1. Pd2HgPb [No. 225]: DFT (r2SCAN) formation energy -0.20 eV/atom
2. LiAsP2O7 [P21]: DFT (PBEsol) formation energy -2.04 eV/atom